Computed values

Compound	Space group	Case	Functional	Remark	Defect formation energy [eV]
orthorhombic PtPdSi2	Pmn21	neutral silicon on the platinum site (Si(Pt)), biaxially strained by +1.6% in the (001) plane (ordered-cell indices), supercell of 32 atoms, chemical potentials of the pure elements	GGA-PBE	doubtful: it includes the strain energy of another functional's geometry	3.12